Computed values

Sc3NbN4 (space group P6_3/mmc, no. 194)
functional: DFT (r2SCAN)
shear modulus: 185 GPa
Young's modulus: 444 GPa

LaY3N4 (space group Pmn2_1, no. 31)
functional: DFT (r2SCAN)
shear modulus: 36 GPa
Young's modulus: 98 GPa

MoTeO6 (space group P2_1/c, no. 14)
functional: r2SCAN+U
shear modulus: 86 GPa
Young's modulus: 190 GPa

MgIn2O4 (space group P4122)
functional: DFT (r2SCAN)
shear modulus: 58 GPa
Young's modulus: 155 GPa